CsScGeCl6 (P312) by r2SCAN+rVV10 shifted to the HSE06 gap → RI at 589 nm (polarization ⊥ c) 1.86, refractive index at 589 nm for light polarized along c 1.79
monoclinic Er$_2$HoTl$_3$Te$_6$ (C2/m, #12) by r2SCAN+rVV10 shifted to the HSE06 gap → n$_b$(589 nm) 3.45, refractive index n$_a$ at 589 nm 3.45, index of refraction at 589 nm for light polarized perpendicular to the ab-plane 3.54
KTlBeCl4 (P21/m) by r2SCAN+rVV10 shifted to the HSE06 gap → 589 nm index of refraction with vibration direction approximately normal to (100) 1.81, n$_b$(589 nm) 1.83, n at 589 nm along the indicatrix axis 7° from the crystallographic c axis 1.84
Na₂Ga₂Te₃Se (No. 5) by r2SCAN+rVV10 shifted to the HSE06 gap → 589 nm refractive index along an indicatrix axis inclined at 11° to a 2.68, n$_b$(589 nm) 2.75, n at 589 nm along the indicatrix axis 23° from the crystallographic c axis 2.79
monoclinic U$_2$CeRb$_3$Se$_6$ (C2/m, #12) by r2SCAN+rVV10 shifted to the HSE06 gap → 589 nm refractive index along an indicatrix axis inclined at 11° to a 1.91, n (λ = 589 nm, E at 11° to b) 1.92, index of refraction at 589 nm for light polarized perpendicular to the ab-plane 2.26
GdHS (P-6m2) by r2SCAN shifted to the HSE06 gap → RI at 589 nm (polarization ⊥ c) 2.80, refractive index at 589 nm for light polarized along c 2.76
monoclinic Ga$_2$CaTeO$_6$ (C2/c, #15) by r2SCAN shifted to the HSE06 gap → n$_b$(589 nm) 1.91, 589 nm index of refraction with vibration direction approximately normal to (100) 1.98, n at 589 nm along the indicatrix axis 3° from the crystallographic c axis 2.04
triclinic BaGeO$_3$ (P$\bar{1}$, #2) by r2SCAN shifted to the HSE06 gap → 589 nm refractive index along an indicatrix axis inclined at 50° to a 1.71, n (λ = 589 nm, E at 38° to b) 1.72, n at 589 nm along the indicatrix axis 35° from the crystallographic c axis 1.74